Simulation summary

With r2SCAN+U, we obtain for Sr2Co(BO3)2 (C2/m) a B rms displacement from equilibrium along a, ⟨u_a²⟩^(1/2), at 298 K of 0.072 Å, a root-mean-square displacement of boron atoms along b at 298 K of 0.070 Å, a 298 K rms displacement ⟨u_c²⟩^(1/2) of boron atoms of 0.079 Å, an O rms displacement from equilibrium along a, ⟨u_a²⟩^(1/2), at 298 K of 0.082 Å, a root-mean-square displacement of oxygen atoms along b at 298 K of 0.079 Å and a 298 K rms displacement ⟨u_c²⟩^(1/2) of oxygen atoms of 0.105 Å.